Calculated properties

HSE run on SrCaPtCuAl4 (C2), C2 order (remark: doubtful: it includes the strain energy of another functional's geometry) finished: formation energy = -0.60 eV/atom
GGA-PBEsol run on tetragonal Cd1 Ge4 Se5 (No. 139) finished: volume = 21.7 Å³/atom
EAM (force field) run on tetragonal Co1 Fe3 Ni1 Pt1 (No. 99) (remark: doubtful: it relaxed to a cell whose proportions differ from the given one's by over 8%) finished: volume = 11.6 Å³/atom
r²SCAN run on BaSc2Te4O12 (P-1), -3.6% uniaxial strain along [100], other dimensions held finished: mean distance to the nearest neighbour = 1.925 Å, shortest distance from Sc to its first shell of neighbours = 2.062 Å, longest distance from Sc to its first shell of neighbours = 2.183 Å
mBEEF run on tetragonal Ga1 Ni1 Se2 (No. 115), at 3 GPa finished: density of states within about 0.2 eV of the Fermi level = 0.629 states/eV per atom, mean Fermi velocity = 3.031 10⁵ m/s
HSE run on tetragonal Co1 Cu1 Pt4 Ru2 (No. 123) finished: density of states within about 0.2 eV of the Fermi level = 0.438 states/eV per atom, spin polarisation near the Fermi level = 8.02 %, largest spin moment on one atom = 2.414 μB
MACE-MPA-0 (machine-learned potential) run on rhombohedral Cu1 Ir2 Li1 O6 (No. 146) (remark: without LO-TO splitting) finished: highest zone-center phonon frequency = 576 cm-1
GGA-PBEsol run on cubic Pu4 S3 Se1 (No. 221), biaxially strained by +0.8% in the (001) plane finished: volume = 22.0 Å³/atom
HSE run on Ti2VAu (P4/mmm) finished: volume = 15.7 Å³/atom
GGA-PBEsol run on CaTiH6 (R-3m) (remark: doubtful: it relaxed to a cell whose proportions differ from the given one's by over 8%) finished: volume = 8.6 Å³/atom
LAK run on Ru2FeNiAl4 (P4mm) finished: net magnetic moment = 0.29 μB/atom
HSE06+D3 run on monoclinic Pt1 Se8 Sn2 Zr1 (No. 10), at 1 GPa finished: longest distance from Se to its first shell of neighbours = 2.708 Å, change in volume = -4.386 %
PBEsol+SOC run on hexagonal Ca1 In2 (No. 194) finished: density of states within about 0.2 eV of the Fermi level = 0.173 states/eV per atom
Stillinger-Weber (force field) run on orthorhombic S1 Se1 Te2 Zn4 (No. 39) finished: shear modulus (Hill average) = 33.47 GPa, Young's modulus (Hill average) = 88.38 GPa, Poisson's ratio (Hill average) = 0.321, longitudinal speed of sound in a polycrystal = 4.915 km/s, transverse speed of sound in a polycrystal = 2.526 km/s, elastic Debye temperature = 288.6 K
LDA run on tetragonal Fe5 Ga1 Ge2 (No. 139) finished: elastic constant C13 = 184.5 GPa, elastic constant C33 = 376.8 GPa, elastic constant C44 = 144.3 GPa, largest spin moment on one atom = 2.249 μB, magnetocrystalline anisotropy (positive for an easy axis) = -0.007 meV/atom, magnetocrystalline anisotropy per volume (positive for an easy axis) = -0.108 MJ/m³
rVV10 run on Bi2Te3-type indium(III) telluride finished: formation energy = -0.24 eV/atom; vs expt.: In2Te3 (F-43m): formation enthalpy -47 kcal/mol (298 K)
rVV10 run on tetragonal CSe₂ (carbon diselenide) (No. 136), under a pressure of 4 GPa, starting symmetry P42/mnm finished: volume = 23.2 Å³/atom
GGA-PBEsol run on Ta5W3 (Im-3m) finished: density of states within about 0.2 eV of the Fermi level = 0.913 states/eV per atom
GGA-PBEsol run on tetragonal Bi1 Sc4 Se1 Te2 (No. 139) finished: volume = 23.8 Å³/atom
PET-OMat-S (machine-learned potential) run on trigonal Ge1 Si7 Sn4 (No. 156) finished: formation energy = 0.18 eV/atom
rVV10 run on monoclinic Br4 C6 S4 (No. 14) finished: hole mass (harmonic mean over directions) = 1.185 m_e
GGA-PBEsol run on BiVSe4 (Pnna), on the lattice of BiTaSe4 finished: net magnetic moment = 0.03 μB/atom
r²SCAN run on orthorhombic As1 K1 La1 (No. 44), at 6 GPa finished: lattice constant a = 4.357 Å, lattice constant b = 4.647 Å, lattice constant c = 16.34 Å, density = 5.080 g/cm³, mean distance to the nearest neighbour = 3.032 Å, shortest distance from As to its first shell of neighbours = 2.927 Å
AM05 run on tetragonal SrHfO3 (I4/mcm) finished: volume = 13.6 Å³/atom
HSE run on monoclinic Au2 In1 La1 O4 (No. 12) finished: mean distance from the In site to its 6 nearest neighbours = 2.224 Å
HSE run on tetragonal Cl1 Cs2 F5 Mn1 Na1 (No. 107) finished: formation energy = -2.67 eV/atom
r²SCAN run on trigonal Ag2 Co1 Cu1 In2 (No. 156) finished: density = 9.317 g/cm³, mean distance to the nearest neighbour = 2.752 Å, lattice constant a = 4.558 Å, lattice constant c = 5.625 Å, mean distance from the Co site to its 14 nearest neighbours = 2.975 Å
mBEEF run on monoclinic Mn4 Nb1 Ti3 (No. 12) finished: calculated band gap = 0.00 eV
PBEsol+DMFT run on tetragonal Co2 Ti1 Zr1 (No. 123), P4/mmm atomic arrangement with 67% mixed pairs finished: largest lasting moment of a d shell in the paramagnet = 0.547 μB, largest instantaneous moment of a d shell = 1.631 μB, mass enhancement of the quasiparticles = 1.803
r²SCAN+rVV10 run on trigonal S7 Sn3 Te1 Zr1 (No. 156) finished: density = 4.576 g/cm³, mean distance to the nearest neighbour = 2.608 Å, lattice constant a = 3.712 Å, lattice constant c = 24.31 Å, mean distance from the Zr site to its 6 nearest neighbours = 2.574 Å
r²SCAN+rVV10 run on NbMo3SSe7 (P3m1), -1.6% biaxial strain in the (0001) plane finished: density of states within about 0.4 eV of the Fermi level = 0.230 states/eV per atom, energy relative to the unstrained cell = 7.620 meV/atom, mean in-plane stress, positive in tension = -3.776 GPa
TM run on Hf4Ag3AuCu16 (P-43m), at 4.5 GPa finished: density of states within about 0.4 eV of the Fermi level = 0.437 states/eV per atom